First-principles data

DFT-r2SCAN predicts that orthorhombic Co2Si has a ΔEf of -0.31 eV/atom. In experiments on it, the formation enthalpy is -115 kJ/mol (298 K). r²SCAN+U gives LiMn2F7 (C2/c) a ΔEf of -2.86 eV/atom.